Simulation summary

formula	case	functional	remark	result
SiO2 layer on the 4H-SiC(11-20) surface	Si atom (bonded to 3 O at 1.61 to 1.72 Å and 1 C at 1.79 Å; 2.9 Å from the defect's centre; 0.5 Å into the amorphous SiO2 from the interface) at Si on C's site (charge +4; 2.4 Å into the 4H-SiC from the interface) in a stack	HSE06 ΔSCF	atoms' shifts narrowly missed their lab check; one small model of the interface; includes a wider rearrangement of the stack; atoms move off their sites; the frozen core made Si's shifts 12% too large in test molecules; includes this model's interface dipole	Si 2p core-level shift relative to the mean binding energy inside defect-free 4H-SiC 4.16 eV
SiO2-on-Si(001) system compressed by 1.5% along both in-plane axes	Si atom (bonded to 4 Si at 2.34 to 2.58 Å; 2.1 Å from the defect's centre; 6.3 Å into the Si from the interface) at a Si vacancy (charge -1; spin moment 1 μB; 7.7 Å into the Si from the interface) in a stack	r2SCAN ΔSCF on HSE06 geometries	atoms' shifts narrowly missed their lab check; one small model of the interface; the mean of any spin-split line; the frozen core made Si's shifts 12% too large in test molecules; not converged with the cell's size	change in the same atom's Si 2p binding energy on introducing the defect -0.70 eV
zircon-type hafnium silicate	substitutional N on the O site complexed with Si on the Hf site, charge -1, atom: Si with 1 N at 1.71 Å, 4 O at 1.74 to 2.06 Å and 1 Si at 2.61 Å, part of the defect	r2SCAN ΔSCF	such values missed their lab check; the frozen core may make Si's shifts 10 to 20% too large	Si 2p XPS chemical shift relative to the defect-free host 1.16 eV; initial-state Si 2p binding-energy shift with respect to the pristine crystal 1.60 eV; core-hole screening component of the silicon 2p XPS chemical shift vs. the defect-free crystal -0.44 eV